1. Au$_2$Cu (Fmmm, no. 69), ordered, space group I4mm: WC (remark: doubtful: it includes the strain energy of another functional's geometry) ΔE vs. I4/mmm order 0.069 meV atom⁻¹